Simulation summary

Task: estimate the GGA-PBEsol result for ScGe$_{2}$SbS$_{5}$ [Cm].
Answer: highest zone-centre vibration of the computed cell 288.5 cm⁻¹

Task: estimate the GW (G₀W₀@HSE06) result for Be$_{2}$HgMgTe$_{4}$ [P3m1] (constrained to the CdHgBe$_{2}$Te$_{4}$ lattice).
Answer: computed band gap 1.92 eV

Q: What does r²SCAN give for Cd$_{3}$AuCa [I4mm]?
A: The formation energy is -0.38 eV per atom.

Task: estimate the r2SCAN+rVV10 result for HgPbSe$_{2}$ [R3m].
Answer: lowest optical phonon at the zone centre (negative if imaginary) 15.65 cm⁻¹

Q: What does GGA-PBEsol give for Ca2H3Br [P-3m1]?
A: The lowest optical phonon at the zone centre (negative if imaginary) is 106.8 cm⁻¹, the mean electronic relative permittivity is 5.182 and the long-wavelength refractive index (mean over directions) is 2.276.

Task: estimate the r²SCAN result for TaLaBa$_{2}$O$_{6}$ [C2/m] (P = 2.5 GPa) (remark: without LO-TO splitting).
Answer: highest zone-center phonon frequency 799 cm⁻¹

Q: What does HSE03 give for Sn$_{2}$GeSe$_{2}$S [Cm]?
A: The mean electron effective mass is 0.24 electron masses.

Q: What does r²SCAN give for MgAgCl3 [P-31m] (+2.4% biaxial strain in the (11-20) plane)?
A: The lowest optical phonon at the zone centre (negative if imaginary) is 25.74 cm⁻¹, the mean electronic relative permittivity is 3.133 and the long-wavelength refractive index (mean over directions) is 1.770.